Calculated properties

DFT-HSE06 gives the Bi_As defect (site 1 of 3) in Ga4NAs3 (space group Pm) (1 out of 12) a theoretical energy gap between occupied and unoccupied states of 0.153 eV. SevenNet-0 (machine-learned potential) predicts that TaPt4 (space group I4/m) has a formation enthalpy of -0.6 eV per atom. BEEF-vdW gives the (10-11) surface of Ir3Cu2 (space group R-3m) (9.2 Å film) (remark: doubtful: it includes the strain energy of another functional's geometry) a surface energy of 2.4 J/m^2. DFT-PBEsol gives the Cl_S defect in TiCu3S4 (space group P-43m) (1 out of 16) a density of states within about 0.4 eV of the Fermi energy of 0.621 states/eV per atom.